Formula & Symmetry & System & Theory & Remark & Total magnetic moment per atom [μ_B/atom] \\
\hline
NiCu intermetallic & - & (001)-oriented film, ≈12 Å thick, Cu → Ag substitution at the outermost Cu sites & LDA & - & 0.10 \\
CrCoPt$_2$ intermetallic & P4/mmm, No. 123 & - & PBEsol+SOC & doubtful & 0.29 \\
CrNSiTi & R3m, No. 160 & (11$\bar{2}$0)-oriented surface, 8.7 Å thick film & GAM & - & 0.74 \\
YNiO3 & Pnma & (100) surface, 5.5 Å film & r2SCAN & - & 0.20 \\
HfFeRhAl & F-43m & (110) surface, 6.5 Å film & r2SCAN & - & 0.38 \\
Fe3Pd4Ni2 & C2/m & - & optB88-vdW & - & 1.28 \\
vanadium oxide V$_2$O$_3$ & R$\bar{3}$, No. 148 & - & PBEsol & - & 0.19 \\
ordered Mn$_2$Ga$_{0.5}$Al$_{2.5}$ & C2/m, No. 12 & (100)-oriented surface, 17.7 Å thick film & HSE06 & - & 1.40 \\